| crystal | symmetry | system | theory | DOS near E_F (about ±0.4 eV) [states/eV per atom] |
|---|---|---|---|---|
| cubic Ta₃In | Pm3̄n, no. 223 | neutral antisite indium on the tantalum sublattice (InTa), 32-atom cell | r²SCAN | 0.955 |
| tetragonal NiAgCu₂ | I4/mmm, no. 139 | - | GGA-PBEsol | 0.651 |
| tetragonal BaCa₄Zn | P4/mmm, no. 123 | neutral hydrogen interstitial defect (Hᵢ), 24-atom cell | r2SCAN+SOC | 1.018 |
| monoclinic La₄SbP₂Se | P2/m, no. 10 | - | SOGGA | 0.318 |